Relaxed structures from a DFT study of Ta(CH3)3Cl2 adsorbed on Al-terminated Al3Ta(110) precovered with 17.2 Al per nm²

They can include metastable forms and reference structures, such as a clean host or a free molecule. Learned potentials proposed many of the starting structures, and made any amorphous part.

A slab (Al90C3Cl2H9Ta19), relaxed in rev-vdW-DF2 with the first 48 atoms held:
123
Lattice="10.8783 0 0 -2.7196 12.8247 0 0 0 30" pbc="T T F"
Al 1.36 2.138 6
Al 4.079 2.138 6
Al 6.799 2.138 6
Al 9.518 2.138 6
Al -1.36 6.412 6
Al 1.36 6.412 6
Al 4.079 6.412 6
Al 6.799 6.412 6
Al -1.36 10.687 6
Al 1.36 10.687 6
Al 4.079 10.687 6
Al 6.799 10.687 6
Al 0 0 7.36
Ta 2.72 0 7.36
Al 5.439 0 7.36
Ta 8.159 0 7.36
Ta 0 4.275 7.36
Al 2.72 4.275 7.36
Ta 5.439 4.275 7.36
Al 8.159 4.275 7.36
Al 0 8.55 7.36
Ta 2.72 8.55 7.36
Al 5.439 8.55 7.36
Ta 8.159 8.55 7.36
Al 1.36 2.138 8.72
Al 4.079 2.138 8.72
Al 6.799 2.138 8.72
Al 9.518 2.138 8.72
Al -1.36 6.412 8.72
Al 1.36 6.412 8.72
Al 4.079 6.412 8.72
Al 6.799 6.412 8.72
Al -1.36 10.687 8.72
Al 1.36 10.687 8.72
Al 4.079 10.687 8.72
Al 6.799 10.687 8.72
Ta 0 0 10.079
Al 2.72 0 10.079
Ta 5.439 0 10.079
Al 8.159 0 10.079
Al 0 4.275 10.079
Ta 2.72 4.275 10.079
Al 5.439 4.275 10.079
Ta 8.159 4.275 10.079
Ta 0 8.55 10.079
Al 2.72 8.55 10.079
Ta 5.439 8.55 10.079
Al 8.159 8.55 10.079
Al 1.359 2.137 11.439
Al 4.079 2.137 11.44
Al 6.799 2.138 11.438
Al 9.519 2.138 11.44
Al -1.359 6.412 11.439
Al 1.36 6.412 11.44
Al 4.08 6.412 11.438
Al 6.799 6.413 11.44
Al -1.36 10.687 11.44
Al 1.359 10.687 11.44
Al 4.079 10.687 11.437
Al 6.799 10.687 11.44
Ta 2.718 0 12.736
Ta 8.159 0.001 12.735
Ta 0 4.275 12.735
Ta 5.439 4.275 12.733
Ta 2.72 8.549 12.736
Ta 8.161 8.55 12.735
Al -0.001 0 12.944
Al 5.438 0.001 12.94
Al 2.719 4.274 12.941
Al 8.159 4.276 12.942
Al 5.44 8.549 12.94
Al 0.001 8.55 12.944
Al 1.359 2.137 14.167
Al 4.079 2.138 14.173
Al 6.799 2.14 14.164
Al 9.518 2.139 14.171
Al -1.359 6.413 14.167
Al 1.36 6.411 14.171
Al 4.08 6.41 14.164
Al 6.799 6.413 14.173
Al -1.36 10.688 14.173
Al 1.36 10.688 14.17
Al 4.079 10.688 14.16
Al 6.799 10.686 14.169
Al 2.715 0.001 15.558
Al 8.159 0.001 15.558
Al 0.001 4.275 15.557
Al 5.44 4.275 15.553
Al 8.165 8.55 15.558
Al 2.721 8.55 15.559
Al 5.438 0.01 15.864
Al 2.719 4.269 15.872
Al 8.16 4.283 15.872
Al 5.442 8.543 15.864
Al 0.006 8.558 15.887
Al 8.154 12.819 15.886
Al 4.08 10.689 16.95
Al 1.358 2.135 16.992
Al 4.079 2.136 16.998
Al 6.8 2.15 16.984
Al 9.516 2.143 16.992
Al -1.356 6.416 16.992
Al 1.364 6.409 16.992
Al 4.08 6.401 16.984
Al 6.8 6.416 16.998
Al -1.359 10.688 17.003
Al 1.363 10.705 16.994
Al 6.798 10.671 16.992
H 6.504 0.106 19.294
H 4.443 8.421 19.278
H 2.693 8.792 19.408
H 5.542 12.588 19.404
C 3.652 8.795 19.947
C 4.589 12.565 19.952
H 7.388 0.446 20.806
H 3.568 8.085 20.797
Cl 6.391 10.095 20.805
Ta 4.137 10.675 20.885
Cl 1.885 11.252 20.903
C 4.236 10.649 23.029
H 4.55 9.646 23.364
H 5.002 11.367 23.363
H 3.277 10.9 23.502

A slab (Al90C3Cl2H9Ta19), relaxed in rev-vdW-DF2 with the first 48 atoms held:
123
Lattice="10.8783 0 0 -2.7196 12.8247 0 0 0 30" pbc="T T F"
Al 1.36 2.138 6
Al 4.079 2.138 6
Al 6.799 2.138 6
Al 9.518 2.138 6
Al -1.36 6.412 6
Al 1.36 6.412 6
Al 4.079 6.412 6
Al 6.799 6.412 6
Al -1.36 10.687 6
Al 1.36 10.687 6
Al 4.079 10.687 6
Al 6.799 10.687 6
Al 0 0 7.36
Ta 2.72 0 7.36
Al 5.439 0 7.36
Ta 8.159 0 7.36
Ta 0 4.275 7.36
Al 2.72 4.275 7.36
Ta 5.439 4.275 7.36
Al 8.159 4.275 7.36
Al 0 8.55 7.36
Ta 2.72 8.55 7.36
Al 5.439 8.55 7.36
Ta 8.159 8.55 7.36
Al 1.36 2.138 8.72
Al 4.079 2.138 8.72
Al 6.799 2.138 8.72
Al 9.518 2.138 8.72
Al -1.36 6.412 8.72
Al 1.36 6.412 8.72
Al 4.079 6.412 8.72
Al 6.799 6.412 8.72
Al -1.36 10.687 8.72
Al 1.36 10.687 8.72
Al 4.079 10.687 8.72
Al 6.799 10.687 8.72
Ta 0 0 10.079
Al 2.72 0 10.079
Ta 5.439 0 10.079
Al 8.159 0 10.079
Al 0 4.275 10.079
Ta 2.72 4.275 10.079
Al 5.439 4.275 10.079
Ta 8.159 4.275 10.079
Ta 0 8.55 10.079
Al 2.72 8.55 10.079
Ta 5.439 8.55 10.079
Al 8.159 8.55 10.079
Al 1.36 2.138 11.439
Al 4.079 2.137 11.44
Al 6.799 2.137 11.438
Al 9.519 2.137 11.44
Al -1.359 6.412 11.439
Al 1.36 6.413 11.44
Al 4.079 6.412 11.44
Al 6.799 6.412 11.437
Al -1.36 10.688 11.44
Al 1.359 10.687 11.439
Al 4.079 10.687 11.44
Al 6.798 10.687 11.438
Ta 2.72 0 12.735
Ta 8.159 0 12.734
Ta 0.002 4.274 12.735
Ta 5.439 4.274 12.736
Ta 2.718 8.55 12.736
Ta 8.159 8.551 12.735
Al 0 0 12.942
Al 2.72 4.276 12.944
Al 8.16 4.273 12.938
Al -0.001 8.55 12.944
Al 5.438 8.55 12.942
Al 2.719 12.823 12.941
Al 1.361 2.137 14.167
Al 4.08 2.136 14.171
Al 6.799 2.134 14.164
Al 9.519 2.137 14.173
Al -1.36 6.411 14.166
Al 1.359 6.413 14.173
Al 4.08 6.413 14.171
Al 6.8 6.411 14.161
Al -1.36 10.688 14.17
Al 1.359 10.686 14.168
Al 4.079 10.687 14.172
Al 6.799 10.689 14.166
Al 2.719 -0.001 15.557
Al 0.007 4.272 15.557
Al 5.44 4.274 15.559
Al 2.716 8.549 15.558
Al 8.16 8.548 15.557
Al 5.439 12.823 15.554
Al 0.001 0.004 15.873
Al 2.726 4.279 15.882
Al 8.161 4.261 15.858
Al -0.004 8.538 15.891
Al 5.439 8.554 15.873
Al 2.718 12.817 15.872
Al 1.363 2.139 16.992
Al 4.083 2.133 16.993
Al 6.799 2.124 16.984
Al 9.52 2.138 16.998
Al 1.361 6.41 17.002
Al 4.083 6.423 16.995
Al 6.802 6.406 16.951
Al 9.518 6.387 16.986
Al -1.362 10.69 16.991
Al 1.357 10.683 16.992
Al 4.079 10.683 16.998
Al 6.799 10.697 16.986
H 7.324 4.072 19.302
H 6.87 8.568 19.289
H 8.636 8.28 19.402
H 5.623 4.617 19.476
C 6.591 4.524 19.989
C 7.685 8.241 19.955
Cl 9.498 5.661 20.557
H 6.455 3.83 20.845
H 7.741 8.968 20.791
Ta 7.297 6.344 20.902
Cl 5.087 7.009 21.189
C 7.53 6.296 23.034
H 8.542 6.002 23.342
H 7.306 7.294 23.445
H 6.803 5.587 23.464

A slab (Al90C3Cl2H9Ta19), relaxed in rev-vdW-DF2 with the first 48 atoms held:
123
Lattice="10.8783 0 0 -2.7196 12.8247 0 0 0 30" pbc="T T F"
Al 1.36 2.138 6
Al 4.079 2.138 6
Al 6.799 2.138 6
Al 9.518 2.138 6
Al -1.36 6.412 6
Al 1.36 6.412 6
Al 4.079 6.412 6
Al 6.799 6.412 6
Al -1.36 10.687 6
Al 1.36 10.687 6
Al 4.079 10.687 6
Al 6.799 10.687 6
Al 0 0 7.36
Ta 2.72 0 7.36
Al 5.439 0 7.36
Ta 8.159 0 7.36
Ta 0 4.275 7.36
Al 2.72 4.275 7.36
Ta 5.439 4.275 7.36
Al 8.159 4.275 7.36
Al 0 8.55 7.36
Ta 2.72 8.55 7.36
Al 5.439 8.55 7.36
Ta 8.159 8.55 7.36
Al 1.36 2.138 8.72
Al 4.079 2.138 8.72
Al 6.799 2.138 8.72
Al 9.518 2.138 8.72
Al -1.36 6.412 8.72
Al 1.36 6.412 8.72
Al 4.079 6.412 8.72
Al 6.799 6.412 8.72
Al -1.36 10.687 8.72
Al 1.36 10.687 8.72
Al 4.079 10.687 8.72
Al 6.799 10.687 8.72
Ta 0 0 10.079
Al 2.72 0 10.079
Ta 5.439 0 10.079
Al 8.159 0 10.079
Al 0 4.275 10.079
Ta 2.72 4.275 10.079
Al 5.439 4.275 10.079
Ta 8.159 4.275 10.079
Ta 0 8.55 10.079
Al 2.72 8.55 10.079
Ta 5.439 8.55 10.079
Al 8.159 8.55 10.079
Al 1.36 2.138 11.439
Al 4.079 2.138 11.441
Al 6.799 2.138 11.438
Al 9.519 2.138 11.44
Al -1.359 6.412 11.439
Al 1.36 6.412 11.439
Al 4.08 6.412 11.439
Al 6.799 6.412 11.44
Al -1.36 10.687 11.44
Al 1.359 10.687 11.437
Al 4.079 10.688 11.438
Al 6.799 10.688 11.439
Ta 2.719 0.001 12.736
Ta 8.159 0.001 12.736
Ta 0 4.275 12.736
Ta 5.44 4.275 12.736
Ta 2.719 8.548 12.732
Ta 8.16 8.55 12.735
Al 0 0 12.944
Al 5.439 0.002 12.937
Al 2.719 4.276 12.944
Al 8.16 4.277 12.942
Al 0 8.549 12.943
Al 5.439 8.55 12.942
Al 1.359 2.139 14.169
Al 4.08 2.14 14.174
Al 6.8 2.141 14.165
Al 9.519 2.139 14.172
Al -1.358 6.415 14.168
Al 1.36 6.413 14.169
Al 4.079 6.413 14.168
Al 6.8 6.413 14.171
Al -1.358 10.685 14.173
Al 1.36 10.687 14.159
Al 4.078 10.689 14.165
Al 6.799 10.687 14.169
Al 2.716 0.005 15.558
Al 8.161 0.001 15.56
Al 0.004 4.279 15.559
Al 5.441 4.277 15.558
Al 2.716 8.553 15.552
Al 8.161 8.553 15.557
Al 5.443 0.017 15.853
Al 10.875 0.002 15.878
Al 2.722 4.276 15.882
Al 8.163 4.284 15.872
Al 0.003 8.568 15.891
Al 5.438 8.55 15.872
Al 1.361 2.138 16.994
Al 4.08 2.137 17.002
Al 9.518 2.143 16.995
Al 6.801 2.151 16.985
Al -1.355 6.421 16.992
Al 1.362 6.421 16.993
Al 4.081 6.415 16.992
Al 6.802 6.418 16.994
Al -1.363 10.691 16.998
Al 1.359 10.722 16.969
Al 4.073 10.692 16.96
Al 6.795 10.684 16.992
H 6.349 0.302 19.264
H 1.415 9.253 19.535
H 3.144 8.783 19.59
H 5.076 12.167 19.721
Cl 0.971 12.176 20.071
C 4.127 12.588 20.087
C 2.316 9.222 20.172
H 7.086 0.496 20.883
H 2.113 8.547 21.025
Ta 2.84 11.132 21.01
Cl 4.732 10.145 21.928
C 2.148 11.55 22.997
H 1.157 12.023 23.01
H 2.868 12.214 23.504
H 2.104 10.608 23.57

A slab (Al90C3Cl2H9Ta19), relaxed in rev-vdW-DF2 with the first 48 atoms held:
123
Lattice="10.8783 0 0 -2.7196 12.8247 0 0 0 30" pbc="T T F"
Al 1.36 2.138 6
Al 4.079 2.138 6
Al 6.799 2.138 6
Al 9.518 2.138 6
Al -1.36 6.412 6
Al 1.36 6.412 6
Al 4.079 6.412 6
Al 6.799 6.412 6
Al -1.36 10.687 6
Al 1.36 10.687 6
Al 4.079 10.687 6
Al 6.799 10.687 6
Al 0 0 7.36
Ta 2.72 0 7.36
Al 5.439 0 7.36
Ta 8.159 0 7.36
Ta 0 4.275 7.36
Al 2.72 4.275 7.36
Ta 5.439 4.275 7.36
Al 8.159 4.275 7.36
Al 0 8.55 7.36
Ta 2.72 8.55 7.36
Al 5.439 8.55 7.36
Ta 8.159 8.55 7.36
Al 1.36 2.138 8.72
Al 4.079 2.138 8.72
Al 6.799 2.138 8.72
Al 9.518 2.138 8.72
Al -1.36 6.412 8.72
Al 1.36 6.412 8.72
Al 4.079 6.412 8.72
Al 6.799 6.412 8.72
Al -1.36 10.687 8.72
Al 1.36 10.687 8.72
Al 4.079 10.687 8.72
Al 6.799 10.687 8.72
Ta 0 0 10.079
Al 2.72 0 10.079
Ta 5.439 0 10.079
Al 8.159 0 10.079
Al 0 4.275 10.079
Ta 2.72 4.275 10.079
Al 5.439 4.275 10.079
Ta 8.159 4.275 10.079
Ta 0 8.55 10.079
Al 2.72 8.55 10.079
Ta 5.439 8.55 10.079
Al 8.159 8.55 10.079
Al 1.36 2.137 11.44
Al 4.079 2.138 11.44
Al 6.799 2.138 11.437
Al 9.519 2.137 11.438
Al -1.359 6.413 11.44
Al 1.36 6.413 11.44
Al 4.079 6.412 11.439
Al 6.799 6.412 11.439
Al -1.36 10.687 11.44
Al 1.359 10.687 11.439
Al 4.079 10.687 11.44
Al 6.799 10.687 11.438
Ta 2.719 0 12.735
Ta 0.001 4.276 12.736
Ta 5.439 4.276 12.736
Ta 8.159 8.549 12.735
Ta 2.719 8.55 12.736
Ta 5.439 12.823 12.732
Al 0 -0.001 12.943
Al 5.439 0.001 12.942
Al 2.72 4.275 12.944
Al 8.159 4.277 12.937
Al 0 8.552 12.944
Al 5.439 8.552 12.941
Al 1.359 2.135 14.17
Al 4.079 2.137 14.172
Al 6.8 2.139 14.161
Al 9.518 2.137 14.161
Al -1.36 6.415 14.171
Al 1.36 6.414 14.171
Al 4.08 6.414 14.169
Al 6.798 6.415 14.168
Al -1.361 10.689 14.171
Al 1.359 10.688 14.168
Al 4.079 10.688 14.171
Al 6.799 10.688 14.166
Al 2.717 0.001 15.557
Al 8.162 0.005 15.551
Al 0.004 4.28 15.558
Al 5.438 4.276 15.56
Al 2.716 8.549 15.559
Al 8.157 8.557 15.558
Al -0.002 0.019 15.891
Al 5.44 -0.001 15.872
Al 2.723 4.274 15.878
Al 8.156 4.295 15.854
Al -0.003 8.55 15.881
Al 5.436 8.559 15.872
Al 1.363 2.14 16.997
Al 4.084 2.132 16.994
Al 6.806 2.143 16.958
Al 9.519 2.175 16.968
Al -1.359 6.414 17.002
Al 1.36 6.411 16.996
Al 4.08 6.417 16.993
Al 6.797 6.428 16.986
Al -1.364 10.695 16.992
Al 1.357 10.69 16.992
Al 4.077 10.69 16.994
Al 6.797 10.698 16.991
H 7.293 4.584 19.289
H 9.476 0.67 19.509
H 7.743 0.215 19.563
H 5.845 3.607 19.709
C 8.575 0.643 20.146
Cl 9.945 3.586 20.065
C 6.789 4.024 20.094
H 6.536 4.737 20.905
Ta 8.068 2.551 21
H 6.053 12.784 20.995
Cl 6.169 1.568 21.91
C 8.766 2.946 22.989
H 9.754 3.425 23.004
H 8.818 1.998 23.549
H 8.044 3.6 23.508

A slab (Al90C3Cl2H9Ta19), relaxed in rev-vdW-DF2 with the first 48 atoms held:
123
Lattice="10.8783 0 0 -2.7196 12.8247 0 0 0 30" pbc="T T F"
Al 1.36 2.138 6
Al 4.079 2.138 6
Al 6.799 2.138 6
Al 9.518 2.138 6
Al -1.36 6.412 6
Al 1.36 6.412 6
Al 4.079 6.412 6
Al 6.799 6.412 6
Al -1.36 10.687 6
Al 1.36 10.687 6
Al 4.079 10.687 6
Al 6.799 10.687 6
Al 0 0 7.36
Ta 2.72 0 7.36
Al 5.439 0 7.36
Ta 8.159 0 7.36
Ta 0 4.275 7.36
Al 2.72 4.275 7.36
Ta 5.439 4.275 7.36
Al 8.159 4.275 7.36
Al 0 8.55 7.36
Ta 2.72 8.55 7.36
Al 5.439 8.55 7.36
Ta 8.159 8.55 7.36
Al 1.36 2.138 8.72
Al 4.079 2.138 8.72
Al 6.799 2.138 8.72
Al 9.518 2.138 8.72
Al -1.36 6.412 8.72
Al 1.36 6.412 8.72
Al 4.079 6.412 8.72
Al 6.799 6.412 8.72
Al -1.36 10.687 8.72
Al 1.36 10.687 8.72
Al 4.079 10.687 8.72
Al 6.799 10.687 8.72
Ta 0 0 10.079
Al 2.72 0 10.079
Ta 5.439 0 10.079
Al 8.159 0 10.079
Al 0 4.275 10.079
Ta 2.72 4.275 10.079
Al 5.439 4.275 10.079
Ta 8.159 4.275 10.079
Ta 0 8.55 10.079
Al 2.72 8.55 10.079
Ta 5.439 8.55 10.079
Al 8.159 8.55 10.079
Al 1.36 2.138 11.44
Al 4.079 2.138 11.44
Al 6.799 2.138 11.439
Al 9.518 2.138 11.439
Al -1.36 6.412 11.438
Al 1.36 6.412 11.44
Al 4.079 6.412 11.439
Al 6.798 6.412 11.44
Al -1.36 10.687 11.438
Al 1.36 10.687 11.44
Al 4.079 10.688 11.44
Al 6.799 10.688 11.437
Ta 2.72 0.001 12.737
Ta 8.158 0.001 12.736
Ta 0 4.275 12.735
Ta 5.439 4.276 12.736
Ta 8.159 8.548 12.731
Ta 2.719 8.55 12.735
Al 0 0.002 12.938
Al 5.439 0 12.944
Al 2.719 4.277 12.944
Al 8.158 4.277 12.941
Al 0 8.549 12.942
Al 5.439 8.551 12.942
Al 1.359 2.141 14.171
Al 4.079 2.14 14.172
Al 6.799 2.14 14.169
Al 9.518 2.141 14.168
Al -1.36 6.414 14.166
Al 1.359 6.415 14.171
Al 4.079 6.413 14.168
Al 6.798 6.414 14.171
Al -1.36 10.687 14.161
Al 1.359 10.685 14.17
Al 4.079 10.688 14.172
Al 6.8 10.689 14.162
Al 2.723 0.005 15.559
Al 8.157 0.002 15.56
Al -0.002 4.282 15.557
Al 5.436 4.275 15.559
Al 2.718 8.551 15.557
Al 8.162 8.556 15.55
Al -0.004 0.019 15.855
Al 5.442 -0.001 15.879
Al 2.716 4.275 15.882
Al 8.155 4.286 15.872
Al -0.002 8.568 15.888
Al 5.44 8.55 15.87
Al 1.36 2.138 17.002
Al 4.079 2.137 16.996
Al 6.8 2.143 16.993
Al 9.516 2.155 16.984
Al -1.361 6.425 16.991
Al 1.356 6.42 16.992
Al 4.076 6.416 16.991
Al 6.797 6.418 16.994
Al -1.359 10.721 16.969
Al 1.362 10.689 16.997
Al 4.084 10.683 16.994
Al 6.806 10.692 16.961
H 9.981 0.383 19.278
H -1.372 9.347 19.589
H 7.777 8.891 19.702
H 5.861 12.181 19.734
Cl -0.928 12.29 19.997
C 6.782 12.658 20.105
C 8.624 9.335 20.252
H 9.212 0.565 20.885
Ta 8.126 11.27 21.046
H 8.847 8.676 21.112
Cl 6.285 10.303 22.084
H -1.013 12.28 22.94
C -1.988 11.777 22.986
H 8.171 12.435 23.502
H -1.89 10.857 23.587
